DFT results

Formula  Symmetry  System  Functional  Remark  Result
TlAuSe  #12  Sb incorporated on the Se sublattice (SbSe), substituted fraction x = 1/12  DFT-PBEsol  -  D(E) averaged from about 0.4 eV below to about 0.4 eV above EF 0.175 states/eV per atom
RuPS  P21/c  (100) surface, 5.3 Å film  GW (G0W0 from r2SCAN)  -  theoretical band gap Eg 0.46 eV
Ir4Co2Ru3  Immm  -  vdW-DF2  doubtful: it includes the strain energy of another functional's geometry  ΔE_mix vs. I4/mmm Ir4Co5 and I4/mmm Ir4Ru5 17.38 meV atom⁻¹
Si5C  #8  Sb incorporated on the Si sublattice (SbSi) (site 5 of 10), 10% Sb substitution  DFT-r2SCAN  -  D(E) averaged from about 0.4 eV below to about 0.4 eV above EF 0.193 states/eV per atom
BaLa4FeCu4O13  #83  neutral vacancy on the O sublattice (VO) (next to 2 Fe), 46-atom supercell  r2SCAN+rVV10  -  D(E) averaged from about 0.4 eV below to about 0.4 eV above EF 0.178 states/eV per atom; spin polarisation in the vicinity of the Fermi level -21.85 %; maximum atom-resolved spin moment 3.444 Bohr magnetons
Cr2Te2BrI  #25  -  r2SCAN+rVV10  doubtful: it includes the strain energy of another functional's geometry  heat of formation -0.73 eV per atom
RbCl3  #2  (100) surface, 16.5 Å slab  EV93  -  valence band maximum below the vacuum level 6.62 eV
BaCaTe4  P4/nbm  (100) surface, 3.4 Å film  DFT-PBEsol  -  γ_surf 0.52 J m⁻²
Ru2Te3  #148  -  DFT-r2SCAN  -  theoretical band gap Eg 0.00 eV
CdPbAs2  I-42d  neutral As-on-Cd antisite, 32-atom cell  DFT-r2SCAN  -  average displacement of first-nearest-neighbor atoms away from the defect site -0.133 Å; displacement d_max of the most displaced host atom 0.151 Å
Co2Cu5  #12  (001) surface, 7.6 Å slab  DFT-r2SCAN  -  D(E) averaged from about 0.2 eV below to about 0.2 eV above EF 0.549 states/eV per atom; spin polarisation in the vicinity of the Fermi level -44.87 %; maximum atom-resolved spin moment 2.062 Bohr magnetons
Y3Rh3In2  P63/mcm  -  DFT-HSE06  -  D(E) averaged from about 0.4 eV below to about 0.4 eV above EF 0.507 states/eV per atom
Zr4SnSe5Te5  #156  Sb incorporated on the Te sublattice (SbTe) (site 5 of 5), substituted fraction x = 1/15  PET-OMAD-S (machine-learned potential)  doubtful: it includes the strain energy of another functional's geometry  substitution energy E_sub 1.44 eV
CaYNi2As2  #164  Zr incorporated on the Ca sublattice (ZrCa), substituted fraction x = 1/4  r2SCAN+SOC  -  D(E) averaged from about 0.4 eV below to about 0.4 eV above EF 0.446 states/eV per atom
CsBiN  #12  (010) surface, 8.1 Å slab  HSE12s+SOC  -  theoretical band gap Eg 0.00 eV
CsCNSe  #62  (010) surface, 6.3 Å slab  EV93  -  valence band maximum below the vacuum level 4.90 eV